gaseous Ge(OiPr)4
functional: PBE0-D3(BJ)
dipole moment: 0.02 D
HOMO energy: -7.81 eV
calculated HOMO-LUMO gap: 7.57 eV
zero-point energy: 1035.5 kJ/mol
standard entropy at 298 K: 668 J/(mol K)
harmonic wavenumber of the strongest infrared band: 1008 cm-1

gaseous Pt(CH2CHCH2)(NH2NH)
functional: ωB97X-D3(BJ)
dipole moment: 2.65 D

gaseous ZnCl(NHEt)
functional: PBE0-D3(BJ)
dipole moment: 2.63 D
HOMO energy: -6.53 eV
calculated HOMO-LUMO gap: 5.72 eV
zero-point energy: 218.2 kJ/mol
standard entropy at 298 K: 367 J/(mol K)
harmonic wavenumber of the strongest infrared band: 2984 cm-1

gaseous Zn(CH3O)Cl
functional: ωB97X-D3(BJ)
dipole moment: 1.61 D